DFT results

| Compound | Symmetry | Theory | Result |
|---|---|---|---|
| Y4InS3 | Pm-3m | PBEsol | electrical resistivity due to phonon scattering at 300 K along the least resistive direction 24.65 μΩ·cm; ratio of the largest to the smallest principal resistivity 1.00; phonon contribution to the electrical resistivity at 77 K (Ziman formula) 3.93 μΩ·cm; phonon-limited TCR at 300 K 0.362 % per K; electron momentum relaxation time at 300 K (Drude model) 16.8 fs; PBEsol plasma energy 3.44 eV |
| MnCo3 | P4/mmm | PBEsol | electrical resistivity due to phonon scattering at 300 K along the least resistive direction 15.07 μΩ·cm; mean spin polarisation of the phonon-limited current 85 %; magnitude of the mean phonon-limited current spin polarization 85 %; highest spin polarisation of the phonon-limited conductivity along any direction 92 % |